First-principles data

Pt5Se9Te [Cm], sheet, 1 layer by HSE06+D3(BJ) (remark: doubtful) → E_vac − E_CBM 4.25 eV
Chevrel-phase Mo6BiSe8, S on the Se site (4-fold site), 1 in every 16 substituted by DFT-HSE06 (remark: doubtful: the cells may differ in a second way, such as a distortion that only some of them made, so their differences needn't come from the stated change) → N(E) within ~0.4 eV of E_F 0.302 states/eV per atom
tetragonal Mg2YSc3Pd6 [I4mm] by MACE-MPA-0 (machine-learned potential) → formation energy -0.84 eV/atom
cubic CsBaIrH6 [F-43m] by MACE-MPA-0 (machine-learned potential) → K_0 39 GPa